First-principles data

Formula	Space group	System	Method	Result
Ba2NdTi3H3O6	P63/mmc	-	DFT-r2SCAN	mean atomic volume 12.7 Å3/atom
cubic CoBaO₃	-	double counting: following, bands: pbesol, kelvin: 600	PBEsol+DMFT at 600 K, paramagnetic	DMFT-calculated electronic gap of the paramagnet 0.0 eV; max. long-lived local moment mz (DMFT, PM phase) 2.71 μB; largest equal-time local moment ⟨m_z²⟩^(1/2) from dynamical mean-field theory (DMFT) 2.94 μB
FeCoB	P4/mbm	-	revTPSS	crystallographic density Dx 8.09 g/cc; density of states at the Fermi level 0.87 per eV per atom
PdMnF₆	R-3	-	r2SCAN+U	modulus of elasticity in shear 28 GPa; Young's modulus E 66 GPa
GeIrO₄	P2/c	-	DFT-r2SCAN	formation energy per atom -1.25 eV atom⁻¹
In₂AuZr₂	P-4m2	-	DFT-r2SCAN	formation energy per atom -0.41 eV atom⁻¹
SrLa2CuO5	Pnnm	-	DFT-r2SCAN	largest atomic magnetic moment 0.46 μB; saturation magnetic polarisation Js 0.00 T; min(E_non-FM) − EFM -74 meV per magnetic atom
CrBi₂S₄	Pnma	-	r2SCAN+rVV10	formation energy per atom -0.60 eV atom⁻¹
ZrSi₃	Pmma	-	PET-MAD, harmonic, on a structure that the potential relaxed and DFT didn't	lowest Γ-point optical phonon frequency from a machine-learned potential (negative if imaginary) 13 cm-1; highest Γ-point phonon frequency without LO-TO splitting (machine-learning potential) 544 cm-1; lowest vibrational wavenumber among modes that double the unit cell (machine-learned force field, negative when imaginary) 6 cm-1; most negative phonon frequency (MLIP, 0 if no imaginary modes) 0 cm-1; maximum phonon frequency (machine-learning potential) 544 cm-1; average vibrational frequency calculated with a machine-learned force field 271 cm-1
LaZnO2	P4/mmm	-	DFT-r2SCAN	formation energy per atom -2.38 eV atom⁻¹
AlN₂O₆F	Cmcm	-	r2SCAN+rVV10	theoretical Eg 3.91 eV
Ga₃ScO₆	R3	-	DFT-r2SCAN	crystallographic density Dx 5.73 g/cc; formation energy with respect to competing phases 48 meV per atom; cohesive energy Ec 5.44 eV atom⁻¹